Formula, Space group, System, Functional, Remark, Result
lithium manganese(III) oxide, No. 70, -0.75% biaxial strain in the (001) plane, DFT (PBEsol), -, calculated VBM–CBM gap 0.88 eV
NbSi3C2Ge2, Amm2, at 10 GPa, DFT (PBEsol), -, volume per atom 14.5 Å³ per atom
AuCu3Ge4, P2/m, -3% uniaxial strain along [100], DFT (PBEsol), -, volume per atom 15.9 Å³ per atom
cesium silver antimony bromide double perovskite, -, -2% biaxial strain in the (001) plane, PET-OMat-S (machine-learned potential), -, ΔE vs. the undeformed cell 3.028 meV/atom; average in-plane stress (tensile positive) -0.732 GPa
HfSiC2, P3m1, +2.25% shear strain between [1-100] and [0001], DFT (PBE), -, ⟨dNN⟩ 1.990 Å; shortest Hf–X distance (X in the first shell) 2.095 Å; maximum distance from Hf to its first-shell neighbors 2.233 Å
AlNO4, P3121, -, SevenNet-0 (machine-learned potential), -, polycrystalline shear modulus in the Voigt-Reuss-Hill approximation 34.63 GPa; Hill-averaged Young's modulus 87.32 GPa; elastic constant C11 80.60 GPa; elastic constant C12 34.36 GPa; elastic constant C13 44.76 GPa; elastic constant C33 178.2 GPa
GaIn2ScO6, No. 146, -, vdW-DF2, -, average electron effective mass 0.28 mₑ
zirconium ditelluride, No. 164, -, PBE+D3(BJ), doubtful, volume per atom 28.4 Å³ per atom
ReTiSnTe6, No. 8, -, PET-OMat-S (machine-learned potential), -, heat of formation -0.24 eV/atom
Mn2SSe, No. 156, -, rSCAN, not the ground state, volume per atom 24.1 Å³ per atom
GaIn3As3Sb, No. 6, -, DFT (PBEsol), -, mass per unit volume 5.578 g/cc; ⟨dNN⟩ 2.579 Å; unit-cell parameter a 7.461 Å; b 4.301 Å; c 7.481 Å; conventional-cell β 109.4 °
Ga2S2Te, No. 109, "+3.6% biaxial strain in the (001) plane, other dimensions held", DFT (PBEsol), -, calculated VBM–CBM gap 1.97 eV
GaAlP2, Pmc21, -, DFT (PBEsol), -, average electron effective mass 0.31 mₑ
MoO3, -, "sheet, +3% biaxial strain in its plane", PBE0@PBE, -, calculated VBM–CBM gap 4.39 eV
Hf2V2S7Se, No. 156, -, PBE+D3(BJ), -, net spin moment 0.17 Bohr magnetons per atom
Ca2OF2, No. 65, -, SevenNet-l3i5 (machine-learned potential), -, heat of formation -3.28 eV/atom
ZrGe4SiN8, No. 160, -, DFT-LDA, -, harmonic mean of the directional hole effective masses 0.788 mₑ
Al2Zn3Ge3N8, No. 35, at 5 GPa, DFT (PBEsol), doubtful, average DOS within approximately ±0.4 eV of the Fermi level 0.024 states/eV per atom
CdMnSSe, R3m, "+2% biaxial strain in the (0001) plane, other dimensions held", DFT (PBEsol), -, net spin moment 0.00 Bohr magnetons per atom
CdPb3SeTe3, No. 47, -, GFN1-xTB (tight binding), -, compression modulus 80 GPa
cadmium gallate, No. 227, on the lattice of ZnGa2O4, DFT (PBE), -, ⟨dNN⟩ 1.993 Å; average distance from the Cd site to its 4 nearest neighbors 2.083 Å
Y3LaN4, No. 65, +1% biaxial strain in the (001) plane, PET-OMAD-S (machine-learned potential), -, volume per atom 15.5 Å³ per atom
Zn3MgCa2O6, No. 146, -2% biaxial strain in the (0001) plane, DFT (PBE), -, calculated smallest valence-to-conduction band gap at the same k-point 1.789 eV
Ti2ZrBa3O9, No. 25, +3.6% biaxial strain in the (001) plane, DFT-LDA, -, average electron effective mass 0.71 mₑ
VTiO4, No. 65, -, DFT (PBEsol), -, volume per atom 10.0 Å³ per atom
GeHfO4, No. 65, -, MACE-MPA-0 (machine-learned potential), -, polycrystalline shear modulus in the Voigt-Reuss-Hill approximation 104.3 GPa; Hill-averaged Young's modulus 265.4 GPa; Poisson's ratio from the Hill-averaged bulk and shear moduli 0.273; longitudinal sound velocity vl (polycrystalline) 6.545 km/s; polycrystalline transverse sound velocity 3.659 km/s; Debye temperature derived from elastic moduli 542.0 K
Al3B5N4P4, No. 8, -4.5% uniaxial strain along [100], PBE+D3(BJ), -, average DOS within approximately ±0.4 eV of the Fermi level 0.147 states/eV per atom; ΔE vs. the undeformed cell 10.63 meV/atom; axial stress under uniaxial loading (tensile positive) -6.260 GPa
Zn3CdMg2O6, No. 146, -1.2% uniaxial strain along [0001], DFT (PBEsol), -, volume per atom 12.4 Å³ per atom
ZnPb5S4Se2, No. 38, -, DFT-LDA, -, average DOS within approximately ±0.4 eV of the Fermi level 0.118 states/eV per atom
ReMoS2Se2, -, "sheet, +1% biaxial strain in its plane", DFT-LDA, -, average DOS within approximately ±0.2 eV of the Fermi level 0.556 states/eV per atom
FeVP2S6, No. 5, -, rVV10, without LO-TO splitting, highest-frequency Γ mode without LO–TO splitting 541 cm-1
Ti3NbO8, No. 12, -2% biaxial strain in the (001) plane, DFT (PBEsol), -, maximum distance from Ti to its first-shell neighbors 1.995 Å; strain perpendicular to the (001) plane 2.496 %